Computed values

1. wurtzite GaN (P63mc), interstitial Ag, net spin 1 μB at charge +2 and 0 μB at charge +1: HISS mass-weighted displacement ΔQ between charge states +2 and +1 2.06 amu^½ Å, maximum atomic displacement between charge states +2 and +1 0.13 Å
2. diamond cubic Si (Fd-3m), Sb on Si's site next to a vacancy of Si, net spin 0 μB at charge +1 and 1 μB at charge 0: HSE06 (remark: the spin is unsure) mass-weighted displacement ΔQ between charge states +1 and 0 1.66 amu^½ Å, maximum atomic displacement between charge states +1 and 0 0.21 Å
3. monoclinic hafnium oxide, mercury replacing hafnium, net spin moment: 0 μB for charge +2, 1 μB for charge +1: r²SCAN mass-weighted displacement ΔQ between charge states +2 and +1 3.81 amu^½ Å, maximum atomic displacement between charge states +2 and +1 0.23 Å
4. beta-silicon nitride, nitrogen-site vacancy, at the N site with 3 Si neighbors (average distance 1.74 Å), spin moment 1 μB in the 0 charge state and 0 μB in the -1 charge state, with the 0 charge state in a metastable structure: HSE06 mass-weighted displacement ΔQ between charge states 0 and -1 1.61 amu^½ Å, maximum atomic displacement between charge states 0 and -1 0.22 Å
5. 4H-silicon carbide, carbon-hydrogen pair (C_Si–H_i), at the k site of Si, total magnetic moment 1 μ_B for q = 0 and 0 μ_B for q = -1: HISS mass-weighted displacement ΔQ between charge states 0 and -1 1.11 amu^½ Å, maximum atomic displacement between charge states 0 and -1 0.39 Å
6. sinoite (disilicon dinitride oxide), tin replacing silicon, net spin moment: 0 μB for charge 0, 1 μB for charge -1: DD-r²SCAN (remark: one charge is never the lowest (negative U)) mass-weighted displacement ΔQ between charge states 0 and -1 4.69 amu^½ Å, maximum atomic displacement between charge states 0 and -1 0.61 Å
7. vacant O site near the interface of (001)-oriented monoclinic HfO2 on amorphous SiO2, within a-SiO2, 6.2 Å beyond interface 2, first shell of 2 Si: HSE06 (remark: one site in one model; includes a wider rearrangement of the stack; not converged with the cell's size; this method missed its lab check; includes rebonding) mass-weighted displacement ΔQ between charge states +2 and 0 18.2 amu^½ Å
8. In_Hf defect near the interface between amorphous HfO2 and the amorphous InGaZn4O7 beneath it, within a-HfO2, 0.7 Å beyond interface 1, first shell of 5 O: HSE06 (remark: one site in one model; this method missed its lab check; includes rebonding) mass-weighted displacement ΔQ between charge states +1 and -1 15.9 amu^½ Å
9. InGaZnO4 (P2/m), vacancy of O, with its cations ordered, on the O site with 3 In + 1 Zn neighbours at a mean 2.12 Å, net spin 0 μB at charge +2 and 1 μB at charge +1, in a metastable form at charge +2: HSE06 (remark: one charge is never the lowest (negative U)) mass-weighted displacement ΔQ between charge states +2 and +1 5.74 amu^½ Å, maximum atomic displacement between charge states +2 and +1 0.48 Å
10. monoclinic ZrO2 (P21/c), Te on O's site, on the O site with 4 Zr neighbours at a mean 2.21 Å, net spin 1 μB at charge +5 and 0 μB at charge +4, in a metastable form at charge +4: HISS (remark: it has rearranged away from the named sites; one charge is never the lowest (negative U); an unsure charge correction) mass-weighted displacement ΔQ between charge states +5 and +4 3.44 amu^½ Å, maximum atomic displacement between charge states +5 and +4 0.40 Å
11. gallium arsenide, platinum replacing gallium, net spin moment: 1 μB for charge 0, 0 μB for charge -1: HISS (remark: the spin is unsure) mass-weighted displacement ΔQ between charge states 0 and -1 3.86 amu^½ Å, maximum atomic displacement between charge states 0 and -1 0.18 Å
12. aluminum nitride, cadmium replacing aluminum, net spin moment: 1 μB for charge 0, 0 μB for charge -1: HISS mass-weighted displacement ΔQ between charge states 0 and -1 1.64 amu^½ Å, maximum atomic displacement between charge states 0 and -1 0.13 Å
13. cubic yttrium oxide, oxygen-site vacancy, net spin moment: 0 μB for charge 0, 1 μB for charge -1: DD-r²SCAN mass-weighted displacement ΔQ between charge states 0 and -1 1.96 amu^½ Å, maximum atomic displacement between charge states 0 and -1 0.10 Å
14. c-indium oxide, sulfur replacing oxygen, net spin moment: 1 μB for charge +1, 0 μB for charge 0: HISS (remark: one charge is never the lowest (negative U)) mass-weighted displacement ΔQ between charge states +1 and 0 3.62 amu^½ Å, maximum atomic displacement between charge states +1 and 0 0.37 Å
15. quartz (silica) (P3221, #154), carbon replacing oxygen, net spin moment: 0 μB for charge +2, 1 μB for charge +1: DD-r²SCAN (remark: one charge is never the lowest (negative U)) mass-weighted displacement ΔQ between charge states +2 and +1 1.68 amu^½ Å, maximum atomic displacement between charge states +2 and +1 0.13 Å
16. α-alumina, iron replacing aluminum, net spin moment: 4 μB for charge -1, 3 μB for charge -2: HSE06 mass-weighted displacement ΔQ between charge states -1 and -2 1.48 amu^½ Å, maximum atomic displacement between charge states -1 and -2 0.12 Å
17. near-interface trivalent germanium (two Ge back bonds, one O back bond), Al2O3 on Ge(001), bottom interface Ge(001)/Al2O3, no. 2, 0.2 Å on the Ge side: HSE06 (remark: one site in one model; a metastable level; this method failed its lab check on Si and SiC; includes rebonding) mass-weighted displacement ΔQ between charge states +1 and 0 9.7 amu^½ Å
18. O vacancy near the interface of SiO2 on polar GaN surfaces, amorphous SiO2 on GaN(0001) (Ga face), interface no. 1, 2.5 Å from the interface into the SiO2, site with 2 Si nearest neighbours: HSE06 (remark: one site in one model; a metastable level; a lower state of another sort isn't counted; the defect moves or rebonds away from this site; a charge may be bound only by the small cell; this method missed its lab check; includes rebonding) mass-weighted displacement ΔQ between charge states +2 and +1 8.0 amu^½ Å
19. carbon (Fd-3m, #227), substitutional fluorine impurity, net spin moment: 2 μB for charge -1, 1 μB for charge -2: HSE06 mass-weighted displacement ΔQ between charge states -1 and -2 0.54 amu^½ Å, maximum atomic displacement between charge states -1 and -2 0.11 Å
20. interstitial hydrogen near the interfaces of SiO2 on the polar basal faces of 4H-SiC, 4.1 Å into the amorphous SiO2 from interface 2, the C face, (000-1), of 4H-SiC against SiO2, bonded to 1 O at charge +1, bonded to 1 Si at charge -1: HSE06 (remark: one site in one model; a metastable level; this method missed its lab check; includes rebonding) mass-weighted displacement ΔQ between charge states +1 and 0 5.9 amu^½ Å
21. oxygen vacancy near the a-Al2O3/a-InGaZnO4 interface, at a depth of 2.5 Å in amorphous InGaZnO4 from interface 2, with 1 Ga, 2 In and 1 Zn nearest neighbors: HSE06 (remark: one site in one model; the glass itself may hold the carrier; a nearby site is lower; a lower state of another sort isn't counted; not converged with the cell's size; a lower structure may be missing; this method missed its lab check; includes rebonding) mass-weighted displacement ΔQ between charge states +2 and 0 33.8 amu^½ Å
22. monoclinic gallium oxide, nitrogen interstitial, μ_tot(q = +2) = 1 μB, μ_tot(q = +1) = 2 μB, q = +2 in a metastable atomic configuration: DD-r²SCAN mass-weighted displacement ΔQ between charge states +2 and +1 5.70 amu^½ Å, maximum atomic displacement between charge states +2 and +1 0.59 Å
23. zinc blende ZnS, tin replacing zinc, net spin moment: 1 μB for charge +1, 0 μB for charge 0: HSE06 mass-weighted displacement ΔQ between charge states +1 and 0 5.71 amu^½ Å, maximum atomic displacement between charge states +1 and 0 0.37 Å
24. oxygen vacancy near the a-Al2O3/a-InGa3Zn2O8 interface, at a depth of 0.4 Å in amorphous Al2O3 from interface 2, with 2 Al, 1 Ga and 1 In nearest neighbors: HSE06 (remark: one site in one model; one charge is only metastable; a nearby site is lower; a lower state of another sort isn't counted; includes a wider rearrangement of the stack; not converged with the cell's size; a lower structure may be missing; this method missed its lab check; includes rebonding) mass-weighted displacement ΔQ between charge states +2 and 0 23.3 amu^½ Å
25. indium phosphide, phosphorus-site vacancy, net spin moment: 1 μB for charge 0, 0 μB for charge -1: r²SCAN (remark: one charge is never the lowest (negative U)) mass-weighted displacement ΔQ between charge states 0 and -1 5.48 amu^½ Å, maximum atomic displacement between charge states 0 and -1 0.22 Å
26. oxygen vacancy near the a-HfO2/a-InGa3Zn2O8 interface, at a depth of 2.6 Å in amorphous InGa3Zn2O8 from interface 2, with 1 Ga, 1 In and 1 Zn nearest neighbors: HSE06 (remark: one site in one model; one charge is only metastable; the glass itself may hold the carrier; not converged with the cell's size; a lower structure may be missing; this method missed its lab check; includes rebonding) mass-weighted displacement ΔQ between charge states +2 and 0 21.2 amu^½ Å